Simulation summary

Formula  Symmetry  Functional  Remark  E$_{mix}$ (ref. NiAu$_4$Ag and NiIn$_4$Ag, both P4/mmm) [meV per atom]
Ag2 Au3 In5 Ni2  Imm2  PBEsol  doubtful: the cell and its end members may not have kept one structure  -70.15
Ag2 Au5 In3 Ni2  Imm2  r2SCAN  doubtful: the cell and its end members may not have kept one structure  -95.46
Ag1 Au1 In3 Ni1  I4/mmm  optPBE-vdW  doubtful: it includes the strain energy of another functional's geometry  -14.52